Calculated properties

ZrCoIn (space group Pmma); r²SCAN+rVV10; formation energy: -0.3 eV/atom
PdSb7Te16F48 (space group P1); r²SCAN+rVV10; formation energy: -1.9 eV/atom
CuIn2PSe2 (space group Cc); HSE06; formation energy: -0.5 eV/atom
LaNiCd (space group P-62m); r2SCAN; formation energy: -0.3 eV/atom
AgZnInTe3 (space group I-42d); r²SCAN+rVV10; formation energy: -0.4 eV/atom
Ni2Sn (space group P63/mmc); BEEF-vdW; formation energy: -0.1 eV/atom
ScHf2Ga3 (space group Imm2); r2SCAN; formation energy: -0.6 eV/atom
Pb7Ni8TiI8O48 (space group P1); HSE06; formation energy: -0.8 eV/atom
La2PSe (space group R-3m); r²SCAN+rVV10; formation energy: -2.1 eV/atom
Nb2Co3Ge (space group P63/mmc); r²SCAN+rVV10; formation energy: -0.3 eV/atom
CaLaFeVO6 (space group Pc); r2SCAN; formation energy: -2.9 eV/atom
BaGeN2 (space group Pbca); HSE06; formation energy: -0.5 eV/atom
Hf2AlN MAX phase; LDA; formation energy: -1.3 eV/atom
Zr2CoCuSn2 (space group P-4m2); r2SCAN; formation energy: -0.5 eV/atom
Hg2TeCl3 (space group P21/c); r²SCAN+D4; formation energy: -0.7 eV/atom
CePt2Si2 (space group P4/nmm); r2SCAN; formation energy: -1.2 eV/atom
ordered Ra2Ge0.5Si0.5Se4 (space group Pmc21); r²SCAN+rVV10; formation energy: -1.6 eV/atom
NdNiSb (space group F-43m); r2SCAN; formation energy: -0.9 eV/atom
Sc35CuSb18P18 (space group P3m1); r2SCAN; formation energy: -1.3 eV/atom
NaZn12 (space group I4/mmm); r2SCAN; formation energy: 0.0 eV/atom
ordered CuIn0.0625Al0.9375SeS (space group C2); r²SCANh; formation energy: -0.9 eV/atom
MnNi7 (space group Fm-3m); r2SCAN; formation energy: -0.1 eV/atom
Ta3Cr8Al (space group P3m1); revTPSS; formation energy: -0.1 eV/atom
CaMn2Bi2 (space group P21/m); r²SCAN+rVV10; formation energy: -0.4 eV/atom